Calculated properties

DD-PBE0 on HSE06 geometries run on wurtzite AlN [P63mc], Ca on Al's site next to Mg on Al's site, charge 0, spin 1, about Cs symmetry, nucleus: N with 2 Al at 1.87 Å, 1 Mg at 2.06 Å and 1 Ca at 2.25 Å, 3.77 Å from the atom with the most spin (remark: the ground state is unsure) finished: isotropic part of the nitrogen-14 hyperfine tensor = 9.65 MHz, dipolar hyperfine coupling T of ¹⁴N (A∥ = A_iso + 2T) = 17.4 MHz, ¹⁴N quadrupole coupling constant e²qQ/h = 5.61 MHz, integrated spin magnetization in the atom's Voronoi volume = 0.744 electrons